zinc blende InP, oxygen–phosphorus complex (O_P–P_In), net charge +3 e
functional: DFT-r2SCAN
Bader partial charge q on one phosphorus atom lying 1.4 Å from the defect center: 1.24 e
q_Bader(P) averaged over 3 atoms 3.0 Å from the defect center: -0.58 e
q_Bader(In) averaged over 3 atoms 3.5 Å from the defect center: 0.82 e
q_Bader(In) averaged over 6 atoms 4.3 Å from the defect center: 0.84 e
q_Bader(In) averaged over 2 atoms 5.3 Å from the defect center: 0.83 e